Calculated properties

## CdGaAlSSe3 (P1, triclinic)
PBEsol results
Debye temperature from elastic wave velocities: 240.1 K

## MoIn2SbO8 (Cmmm, orthorhombic)
PBEsol results
remark: not the ground state
magnetic moment: 0.1 μB/atom

## BaMgHg2Al2 (P-3m1)
LDA results
DOS within ~0.2 eV of EF: 0.428 states/eV per atom

## In3AlN3Sb (Cm, monoclinic)
HSE06 results
heat of formation: 0.0 eV/atom

## Si2Se3S (C2)
GLLB-SC results
mh* (harmonic average over directions): 1.102 m₀

## V3CuN (Pm-3m, cubic)
HSE06 results
lowest q = 0 optical phonon frequency ν_opt (minus sign if imaginary): 187.7 1/cm

## V2MoRu (P4/mmm, tetragonal)
HSE06 results
remark: without LO-TO splitting
highest optical phonon frequency at Γ: 307 1/cm

## Li2SiS3 (Cmc21, orthorhombic), under 6 GPa
HSE06 results
theoretical direct band gap: 4.393 eV

## GaAl2BN4 (I-42m, tetragonal)
PET-OMAD-S (machine-learned potential) results
lowest q = 0 optical phonon frequency ν_opt (minus sign if imaginary): 268.4 1/cm
mean phonon thermal conductivity κph at a temperature of 300 K: 66.26 W m-1 K-1
300 K lattice thermal conductivity (LTC) transverse to the c axis: 70.74 W m-1 K-1
c-axis lattice thermal conductivity at 300 K: 57.31 W m-1 K-1
isotopically pure lattice thermal conductivity κ_pure at 300 K, averaged over x, y and z: 69.05 W m-1 K-1

## InLaPt2Al2 (P-3m1, trigonal)
rev-vdW-DF2 results
remark: without LO-TO splitting
highest optical phonon frequency at Γ: 301 1/cm

## Ti3AuN (Pm-3m, cubic)
PET-OMat-S (machine-learned potential) results
remark: without LO-TO splitting
highest optical phonon frequency at Γ: 638 1/cm

## HfZrPtN (P-6m2)
LDA results
DOS within ~0.2 eV of EF: 0.742 states/eV per atom

## InGa5Sb6 (R3, rhombohedral)
PET-MAD-S 1.6 (machine-learned potential) results
lowest q = 0 optical phonon frequency ν_opt (minus sign if imaginary): 45.31 1/cm

## VFe3 (Pm-3m, cubic), -0.5% axial strain in the [111] direction
r2SCAN+SOC results
remark: doubtful
magnetic moment: 1.2 μB/atom

## Y2B2O4SeS (Cm, monoclinic)
LMBJ results
theoretical band gap Eg: 3.6 eV

## SrMg2AsP (P-3m1, trigonal), 2:2 superlattice
PBEsol results
average high-frequency dielectric constant: 8.472
mean phonon thermal conductivity κph at a temperature of 300 K: 5.758 W m-1 K-1
300 K lattice thermal conductivity (LTC) transverse to the c axis: 6.268 W m-1 K-1
c-axis lattice thermal conductivity at 300 K: 4.737 W m-1 K-1
isotopically pure lattice thermal conductivity κ_pure at 300 K, averaged over x, y and z: 5.819 W m-1 K-1
mean long-wavelength refractive index: 2.911